Computed values

orthorhombic MnGeF$_4$ (space group Pmn2$_1$, no. 31) | r²SCAN+U | effective hole mass parallel to b 1.4 m₀ | hole effective mass along the a axis 7.4 m₀ | hole mass parallel to the c-axis 10 m₀
monoclinic Sb$_2$P$_4$O$_{13}$ (space group C2/c, no. 15) | r²SCAN+rVV10 | effective hole mass parallel to b 1.4 m₀ | hole effective mass at 8° from the a axis 4.6 m₀ | hole mass 8° off the ab-plane normal 18 m₀
Na5InBr6 (space group C2/m) | r²SCAN+rVV10 | m*$_h$ (∥ [101]) 1.1 m₀ | effective hole mass parallel to b 6.6 m₀ | m*$_h$ (∥ [10−1]) 19 m₀
orthorhombic La$_2$SeS$_2$ (space group Cmc2$_1$, no. 36) | r²SCAN+rVV10 | effective hole mass parallel to b 0.37 m₀ | hole mass parallel to the c-axis 2.6 m₀ | hole effective mass along the a axis 2.6 m₀
C12H8F2OS (space group P-1) | r²SCAN+rVV10 | effective hole mass 18° away from the [011] direction 2.9 m₀ | hole effective mass at 14° from the a axis 5.4 m₀
Cs2Pb(OH)6 (space group R-3) | DFT (r2SCAN) | in-plane (ab) hole effective mass 8.5 m₀ | hole mass parallel to the c-axis 4.2 m₀
tetragonal KLaTe$_4$ (space group P4/nbm, no. 125) | r²SCAN+rVV10 | in-plane (ab) hole effective mass 0.33 m₀ | hole mass parallel to the c-axis 16 m₀
triclinic CaBi$_2$F$_{12}$ (space group P-1, no. 2) | r²SCAN+rVV10 | hole effective mass at 12° from the normal to the bc plane 21 m₀ | effective hole mass 18° away from the [01−1] direction 39 m₀
orthorhombic Ba$_4$CoTa$_{10}$O$_{30}$ (space group Imm2, no. 44) | r²SCAN+U | hole mass parallel to the c-axis 1.8 m₀ | hole effective mass along the a axis 1.9 m₀ | effective hole mass parallel to b 7.0 m₀
monoclinic MgFeCl$_5$ (space group C2/c, no. 15) | r²SCAN+U+rVV10 | hole mass parallel to the c-axis 5.5 m₀ | hole effective mass along a* 12 m₀ | effective hole mass parallel to b 42 m₀
monoclinic SrSiS$_3$ (space group C2/m, no. 12) | DFT (r2SCAN) | effective hole mass 29° away from the [101] direction 1.2 m₀ | effective hole mass parallel to b 1.5 m₀ | effective hole mass 15° away from the [10−1] direction 1.8 m₀
Ag2BiAlS4 (space group Pmn21) | DFT (r2SCAN) | effective hole mass parallel to b 0.71 m₀ | hole effective mass along the a axis 0.82 m₀ | hole mass parallel to the c-axis 1.8 m₀